Simulation summary

methyl-terminated amorphous SiO2 with residual OH (2.8 Si-CH3 and 1.4 OH per nm²), a model of SiOCH, reaction O-H* + SiPh(OMe)3 → O-SiPh(OMe)2* + MeOH (SiPh(OMe)3 = trimethoxy(phenyl)silane), supercell area 1.45 nm², p_gas = 10 Pa
functional: transition-state theory on HSE06-D3(BJ)//r2SCAN+rVV10
remark: r2SCAN+rVV10 missed its lab check on sticking probabilities; one patch of a glass that a learned potential made; the slab may have a lower form
log10 of the site-normalized net reaction rate in s⁻¹ at 150 °C, with competing channels neglected: -6.6
log10 of the site-normalized net reaction rate in s⁻¹ at 250 °C, with competing channels neglected: -6.2
log10 of the site-normalized net reaction rate in s⁻¹ at 350 °C, with competing channels neglected: -5.9
log10 of the site-normalized net reaction rate in s⁻¹ at 450 °C, with competing channels neglected: -5.6